First-principles data

α-cristobalite SiO2(101) with 4.9 × 10¹⁴ F atoms per cm², etch step (*O)2SiF2 + Cl(g) → (*O)SiClF2 + *O• (Cl• breaking the Si-O back bond, from the Si side; once the site has reacted with 1 HF), surface unit cell of 1.63 nm² / HSE06-D3(BJ)//r²SCAN+rVV10 with a ωB97M-V cluster correction (remark: not checked against measurements; without the halogen atom's spin-orbit coupling) / reactant adsorption energy before reaction (negative means binding) -0.16 eV / reaction energy from the separated reactants to the product 1.03 eV
H-covered Ge(110), reaction Ga(CH3)3(g) + H* → Ga(CH3)2* + CH4(g) (exchange with a surface group; the two bonds swap partners) at a surface Ge atom, 1.36 nm² cell / r²SCAN+rVV10 (remark: not checked against measurements) / reactant adsorption energy (negative if bound) -0.43 eV / E_rxn (separated products vs. separated reactants) -1.07 eV / energy of the adsorbed products relative to the separated reactants, before desorption -1.22 eV / desorption energy E_des (gaseous product) 0.15 eV
(2×1) Si(100) with one bromine atom chemisorbed on each atom of the surface dimers, etch step (*Si)2(*SiBr)SiBr + H2O(g) → (*Si)2SiBr(OH) + *SiHBr (H2O breaking the Si-Si dimer bond), 1.18 nm² supercell / r²SCAN+rVV10 (remark: not checked against measurements) / E_ads of the reactant (negative if bound) -0.31 eV